{"formula": "Ga₄AlN₂As₃", "sg": "R3m, No. 160", "case": "-1% [1-100] uniaxial strain", "xc": "DFT-r2SCAN", "density of states within about 0.2 eV of the Fermi level [states/eV per atom]": 0.060, "energy relative to the unstrained cell [meV/atom]": 0.578, "uniaxial stress, positive in tension [GPa]": -1.117}
{"formula": "Ti₃PdPt₂Si₃", "sg": "P3m1, No. 156", "xc": "DFT-PBEsol", "formation energy [eV per atom]": -0.44}
{"formula": "PbH₃Br", "sg": "Cmc2₁, No. 36", "xc": "rVV10", "mean electron effective mass [electron masses]": 0.30}
{"formula": "RbNaTa₂O₆", "sg": "Amm2, No. 38", "xc": "SevenNet-0 (machine-learned potential)", "remark": "without LO-TO splitting", "highest zone-center phonon frequency [cm⁻¹]": 817}